DFT results

- Cu(dmap)2 adsorbed on Al/Cu-terminated η2-CuAl(001) (axes b < c < a), dmap: 1-dimethylamino-2-propoxide: rev-vdW-DF2 ΔE_ZPE upon adsorption 0.05 eV, adsorbate net charge from Bader charge analysis -1.62 e, ΔWF on adsorption, 1.48 nm² per adsorbate -1.39 eV, highest-frequency harmonic mode of the adsorbate 3056 cm-1
- PF₃* on tetragonal MoSi₂(110) (Mo/Si termination): rev-vdW-DF2 ΔE_ZPE upon adsorption 0.05 eV, adsorbate net charge from Bader charge analysis -0.25 e, ΔWF on adsorption, 1.25 nm² per adsorbate 0.35 eV, highest-frequency harmonic mode of the adsorbate 786 cm-1
- Al(CH₃)₂Cl(ads) on NiAl(100) with Al termination: rev-vdW-DF2 ΔE_ZPE upon adsorption 0 eV, adsorbate net charge from Bader charge analysis -1.30 e, ΔWF on adsorption, 1.0 nm² per adsorbate -0.15 eV, highest-frequency harmonic mode of the adsorbate 3010 cm-1
- Co(tmeda)Cl2 adsorbed on Si-terminated CoSi2(111), tmeda: tetramethylethylenediamine: rev-vdW-DF2 (remark: some starts fell apart, so it may be short-lived) ΔE_ZPE upon adsorption 0.02 eV, adsorbate net charge from Bader charge analysis -0.73 e, ΔWF on adsorption, 1.49 nm² per adsorbate -1.34 eV